Calculated properties

[PBEsol] zinc-blende SiGe in F-43m, -0.5% biaxial strain in the (001) plane: ν_VRH = 0.219, aggregate compressional wave velocity V_P = 6.360 km s⁻¹, aggregate shear-wave velocity V_S = 3.815 km s⁻¹, θ_D from the mean sound velocity = 454.7 K